Calculated properties

Formula  System  Theory  Remark  min. harmonic freq. in the band [cm⁻¹]  Position of the band's highest-lying mode in the harmonic approximation [cm⁻¹]
aminated monoclinic HfO<sub>2</sub>(001) bearing 3.8 μ-NH<sub>2</sub> and 3.8 μ-OH per nm²  band of the O-H stretch of hydrogen-bonded OH bonded to two Hf (3 modes per cell) at the reacting site before the step N-H* + HfCl4 → N-HfCl3* + HCl, 1.1 nm² cell  r2SCAN+rVV10  such values missed their lab check in r2SCAN+rVV10  3069  3082